| crystal | system | functional | minimum carbon–oxygen separation within the combined coordination environment of C and its starting site [Å] | C–O bond-stretching force constant (closest O atom among the neighbours of C and of its original site) [eV/Å²] | minimum carbon–beryllium separation within the combined coordination environment of C and its starting site [Å] | C–Be bond-stretching force constant (closest Be atom among the neighbours of C and of its original site) [eV/Å²] | interatomic distance from C to its 2nd nearest Be among the neighbours of C and of its original site [Å] | spring constant for stretching between carbon and the 2nd closest beryllium atom adjacent to it or to its initial position [eV/Å²] |
|---|---|---|---|---|---|---|---|---|
| α-beryllium oxide | C_{Be} center, charge -2, C relaxed off the site, like an interstitial beside a vacancy | HSE06 | 1.27 | 59.5 | 1.66 | 15.8 | 1.69 | 14.1 |